DFT results

| Compound | System | Theory | Result |
|---|---|---|---|
| intermediate complex in the ligand exchange W(CH₃)₃Br₂ + Al(CH₃)₃ → W(CH₃)₄Br + Al(CH₃)₂Br in the gas phase | doublet, old and new bonds both present | ωB97X-V | Hirshfeld partial charge summed over the first reactant's atoms -0.04 e; excess of spin-up over spin-down electrons on the first reactant's atoms 0.96 |
| intermediate complex in the ligand exchange MoOF₄ + Al(C₂H₅)₃ → MoO(C₂H₅)F₃ + Al(C₂H₅)₂F in the gas phase | S = 0, new bonds formed and old bonds not yet broken | ωB97X-V | Hirshfeld partial charge summed over the first reactant's atoms 0.04 e |